DFT results

The Cu_Al-B_i pair in Al (Fm-3m, No. 225) (108-site cell, d_pair = 3.59 Å, 3 host neighbors in common, CN(B–Al) = 6) was studied in RPBE on rescaled r2SCAN geometries (remark: not checked against measurements; takes r2SCAN's k-mesh correction, which is too large for this functional; may not be converged with the k-mesh), where its binding energy (positive if they attract) equals 0.057 eV.